DFT results

crystal; system; theory; remark; infrared intensity (per cell, field normal to the surface) [km/mol]
Q³ α-cristobalite SiO2(101) surface (4.9 SiOH nm⁻²); "band of the bend of CH bonded to two C and Hf (the 4th highest in wavenumber of 4 such; 4 modes per cell) at the reacting site after the step O-H* + Hf(MeCp)2Me(OMe) → O-Hf(MeCp)2Me* + MeOH, 1.6 nm² cell"; r2SCAN+rVV10; "not checked against measurements; the product may have lower forms"; 30